According to PBEsol, IrRhPt10 (space group C2/m) has a bulk modulus of 296 GPa.

At the PBEsol level, BaSr2CaS4 (space group Cmmm) shows a bulk modulus of 53 GPa.

At the SevenNet-l3i5 (machine-learned potential) level, Mg3Au2Ag (space group P4/mmm) shows a bulk modulus of 76 GPa.

According to rVV10, Nb3Se2 (space group I4/mmm) has a bulk modulus of 71 GPa.

According to rVV10, AlGaTe3 (space group Cmc21) has a bulk modulus of 31 GPa.

At the MACE-MPA-0 (machine-learned potential) level, Rh3NiAl4 (space group P4/mmm) shows a bulk modulus of 192 GPa.

According to PET-OMat-S (machine-learned potential), InBPAs (space group Pmm2) has a bulk modulus of 81 GPa.

At the PBEsol level, PtPbF6 (space group R-3) shows a bulk modulus of 12 GPa.

According to r2SCAN, TiCu2 (space group P6/mmm) has a bulk modulus of 148 GPa.

According to AFQMC, cubic BaF2 (started as C2/m) has a bulk modulus of 61 GPa. Measurements on it find a bulk modulus of 57.8 GPa (frankdicksonite, single crystal, 298 K, adiabatic).

At the PBEsol level, Mo5RuPtAl (space group Pmm2) shows a bulk modulus of 271 GPa.

According to GFN1-xTB (tight binding), Cu2ZnCl4 (space group I-42m) has a bulk modulus of 21 GPa.

At the PET-OMAD-S (machine-learned potential) level, BaPdZn2 (space group R3m) shows a bulk modulus of 48 GPa.

At the HSE06 level, Pd2InAl (space group P4/mmm) shows a bulk modulus of 141 GPa.

According to HSEsol, MgCd3Te3S (space group Cm) has a bulk modulus of 47 GPa.

According to PET-MAD-S 1.6 (machine-learned potential), CuSnSbTe (space group R3m) has a bulk modulus of 47 GPa.